Calculated properties

crystal	space group	theory	remark	result
Li2MgSiO4	Imma	r²SCAN+U	-	heat of formation -2.82 eV atom⁻¹
Sm3TiBi5	P6_3/mcm	r²SCAN+rVV10	4f levels left out	calculated energy band gap 0.00 eV
ZrNbW	Imma	DFT (PBE)	-	heat of formation -0.04 eV atom⁻¹
Cd3In2S6	R3	HSEsol	-	calculated energy band gap 2.22 eV